compound	system	method	electronic density of states near the Fermi level (within about 0.2 eV) [states/eV per atom]
S2Ta	isolated sheet, bilayer, parallel stacking, S over S	r2SCAN+rVV10	0.505